Calculated properties

r2SCAN predicts that Sc3IrPd2Al3 (P-62m) has a R(450 nm) of 41 %, a R(550 nm) of 53 %, a R(633 nm) of 56 % and a R(650 nm) of 54 %. r2SCAN+rVV10 gives Cu2Te3 (C2/m) a volume-normalised absorption cross-section of a small spherical particle in water over 400–700 nm of 20 μm²/μm³ and a volume-normalised absorption cross-section of a small spherical particle in water over 700–1350 nm of 4.3 μm²/μm³. HSE06 predicts that C4H12BN (P-1) has a calculated SOC-corrected band gap of 6.85 eV. r2SCAN predicts that SrRhIrAs₂ (I4̄m2) has a product of resistivity and electron mean free path along the least favourable axis of 17.1 ×10⁻¹⁶ Ω m². r2SCAN predicts that NbNi₂Pt₈ (C2/m) has a DOS(EF) (with SOC) of 0.97 per eV per atom and an E_coh (SOC) of 5.45 eV per atom. r2SCAN predicts that Ca₂ZnSi (Amm2) has a nearest-neighbour Zn–Si distance of 2.47 Å, a nearest-neighbour Ca–Zn distance of 3.08 Å and a nearest-neighbour Ca–Si distance of 3.15 Å. r2SCAN predicts that SrCa₂Sn₄ (C2/c) has an avg. Bader charge (Sr) of 1.37 e, an avg. Bader charge (Ca) of 1.33 e and an avg. Bader charge (Sn) of -1.01 e. r2SCAN predicts that Y₃Rh₂Ga (P4/mmm) has a number of 4p electrons per gallium atom in filled states of 2.2 and a centre of gravity of the occupied Ga 4p states with respect to the Fermi energy of -2.06 eV. r2SCAN predicts that Zr₂Co₃Sn (P6₃/mmc) has an ε2 at 0.5 eV excluding the intraband (Drude) term of 84, an ε2 at 0.75 eV excluding the intraband (Drude) term of 65, an ε2 at 1 eV excluding the intraband (Drude) term of 58, an ε2 at 1.25 eV excluding the intraband (Drude) term of 29, an ε2 at 1.5 eV excluding the intraband (Drude) term of 24 and an ε2 at 2 eV excluding the intraband (Drude) term of 23. r2SCAN gives HfCu2 (P6/mmm) a DOS(EF) (with SOC) of 0.43 per eV per atom and an E_coh (SOC) of 4.74 eV per atom. r2SCAN+rVV10 predicts that C₁₄H₁₄BrN (P1̄) has a [11̄0] hole mass of 1.4 mₑ and an effective hole mass 6° away from the [110] direction of 30 mₑ. r2SCAN predicts that Sc₃MgC (P6₃/mmc) has a volume per atom of 21 Å^3/atom.